Ca2Ir4GaP3 in P-4m2 by r2SCAN => real part of the dielectric constant at a wavelength of 633 nm -2.8, imaginary part of the dielectric constant at a wavelength of 633 nm 17
K2NaScAs2 in Ibam by r2SCAN+rVV10 => cell volume per atom 29 A^3/atom
ScHf2Si2 in P4/mbm by r2SCAN => Sc 3d PDOS at E_F (states/eV/Sc atom) 0.92, Hf 5d PDOS at E_F (states/eV/Hf atom) 0.87, Si 3p PDOS at E_F (states/eV/Si atom) 0.13
NiInSn in F-43m by r2SCAN => cell volume per atom 20 A^3/atom
Na2Np2VS6 in C2/m by r2SCAN shifted to the HSE06 gap => long-wavelength limit of the optical refractive index n_∞ 2.55, electronic dielectric constant 6.50, refractive index at 589 nm 3.06, zero-frequency electronic birefringence Δn(0) 0.551, birefringence Δn at 589 nm 1.234, direct-transition absorption onset at α = 1 × 10⁴ cm⁻¹ 1.51 eV
Ni3ZnC in Pm-3m by r2SCAN => small-sphere absorption in water over the 400–700 nm range 22 μm²/μm³, small-sphere absorption in water over the 700–1350 nm range 8.0 μm²/μm³
K4PtO4 in C2/m by r2SCAN => magnitude of the Pt spin magnetic moment with spin-orbit coupling 0.60 Bohr magnetons
Sc5IrPt2In2 in P4/mbm, iridium-193 Mössbauer spectra by r2SCAN => Ir isomer shift δ (vs. Ir metal) 2.08 mm/s
HfZr in Pmma by r2SCAN => small-sphere absorption in water over the 400–700 nm range 11 μm²/μm³, small-sphere absorption in water over the 700–1350 nm range 4.0 μm²/μm³
CaYCuS3 in Cmcm by r2SCAN => pressure derivative of the band gap -8.7 meV/GPa, theoretical slope of E_g versus the natural logarithm of volume 0.53 eV, theoretical logarithmic volume derivative of the minimum direct bandgap -0.41 eV, bulk modulus of elasticity 60.9 GPa
Nb2PdSn in P2_1/m by r2SCAN => NN Pd–Sn separation 2.75 Å, nearest-neighbour spacing d(Nb–Nb) 2.82 Å
LaIrZn in Pnma by r2SCAN => V_zz(La) 4.36 ×10²¹ V/m², EFG asymmetry parameter η at the La site 0.48, La quadrupolar coupling constant C_Q (absolute value) 21.7 MHz, highest NQR transition frequency for La 4.54 MHz, V_zz(Zn) 1.94 ×10²¹ V/m², EFG asymmetry parameter η at the Zn site 1
Li4Ra3As4 in Immm by r2SCAN+rVV10 => cell volume per atom 26 A^3/atom
Co2Mn3Sn(PO4)6 in P1 by r2SCAN+U => saturation magnetization 0.30 T
In2NpBr6 in P21/c by r2SCAN+U => E_hull 97 meV/atom, crystallographic density D_x 4.75 g cm⁻³
TbCo3Ga2 in P6/mmm by r2SCAN => C11 213 GPa, C12 104 GPa, C13 84.0 GPa, C33 222 GPa, C44 57.1 GPa